Simulation summary

1. CaF2 [Fm-3m], Y on Ca's site, net spin 1 μB at charge 0 and 0 μB at charge -1, in a metastable form at charge 0: DD-r²SCAN (remark: one charge is never the lowest (negative U); a lower electronic state was found; such values missed their lab check) emission width at 0 K (hole capture at charge -1) 0.59 eV